Calculated properties

## SiC [P6₃mc, no. 186], Be_Si at the C-core 30° Shockley partial in the basal plane, 4H polytype, Burgers vector 1/3⟨1-100⟩, line along ⟨11-20⟩, glide plane (0001), core structure: glide set, with its core atoms paired along the line, one defect per 12.3 Å of line
r2SCAN results
remark: not checked against measurements
transition level above the bulk valence band (0/-1, at the core): 0.65 eV
transition level above the bulk valence band (-1/-2, at the core): 1.60 eV
transition level above the bulk valence band (0/-1, in the bulk): 0.14 eV
transition level above the bulk valence band (-1/-2, in the bulk): 0.81 eV